{"formula": "Zr4NiCu", "sg": "P4/mcc", "case": "(101) surface, 6.0 Å film", "xc": "PET-OMat-S (machine-learned potential)", "surface formation energy [J/m^2]": 1.6}
{"formula": "Cu₃Sc₃SiGe₂", "sg": "P-62m, no. 189", "case": "(10-10) surface, 22.2 Å thick film", "xc": "HSE06", "remark": "doubtful: it includes the strain energy of another functional's geometry", "surface formation energy [J/m^2]": 1.8}
{"formula": "RuNb₈", "sg": "I4/mmm, no. 139", "case": "(101) surface, 6.1 Å thick film", "xc": "PET-OMat-S (machine-learned potential)", "surface formation energy [J/m^2]": 2.4}
{"formula": "ZnMgLi₂N₂", "sg": "R3m, no. 160", "case": "(11-20) surface, 8.7 Å thick film", "xc": "r2SCAN", "surface formation energy [J/m^2]": 1.4}
{"formula": "NbPt2", "sg": "I4/mmm", "case": "(110) surface, 7.2 Å film", "xc": "HISS", "remark": "doubtful: it includes the strain energy of another functional's geometry", "surface formation energy [J/m^2]": 2.0}
{"formula": "NbTiHfN₃", "sg": "P3m1, no. 156", "case": "(11-20) surface, 7.7 Å thick film", "xc": "HSE06", "remark": "doubtful: it includes the strain energy of another functional's geometry", "surface formation energy [J/m^2]": 2.5}
{"formula": "Sr2NiO3Cl", "sg": "P4/nmm", "case": "(100) surface, 3.8 Å film", "xc": "r²SCAN+rVV10", "remark": "doubtful: it includes the strain energy of another functional's geometry", "surface formation energy [J/m^2]": 1.0}
{"formula": "IrSiTe", "sg": "P21/c", "case": "(001) surface, 14.5 Å film", "xc": "PET-OMAD-S+D3(BJ) (machine-learned potential)", "surface formation energy [J/m^2]": 1.8}